Calculated properties

At the ωB97M-V/SMD//B3LYP-D4 level, the second transition state in the aqueous cleavage of the Hf-O bond of Hf(OH)3-OHf(OH)3 (a cluster model of HfO2) by HF (6 further explicit waters, etchant at 1 mol/L, a path on which the metal first binds the new group; at this point: Hf-O breaks) shows a Hf-O Wiberg bond order (bond to the leaving group) of 0.10, an intrinsic atomic orbital charge on the central Hf of 1.76 e and an intrinsic atomic orbital charge on the leaving O of -0.85 e.

At the ωB97M-V/SMD//B3LYP-D4 level, the transition state in the aqueous cleavage of the Hf-O bond of HfF3-OHf(OH)3 (a cluster model of HfO2) by OH⁻ (3 further explicit waters, etchant at 1 mol/L, hydrolysis; at this point: Hf-O breaks) shows a Hf-O Wiberg bond order (bond to the leaving group) of 0.06, an intrinsic atomic orbital charge on the central Hf of 1.88 e and an intrinsic atomic orbital charge on the leaving O of -0.89 e.

According to ωB97M-V/SMD//B3LYP-D4, the third intermediate in the aqueous cleavage of the Hf-O bond of Hf(OH)3-OHf(OH)3 (a cluster model of HfO2) by H3PO4 (2 further explicit waters, etchant at 1 mol/L, a path on which the metal first binds the new group; at this point: with the bond whole and a new group other than water on the metal) has a Hf-O Wiberg bond order (bond to the leaving group) of 0.41, an intrinsic atomic orbital charge on the central Hf of 1.74 e and an intrinsic atomic orbital charge on the leaving O of -0.80 e.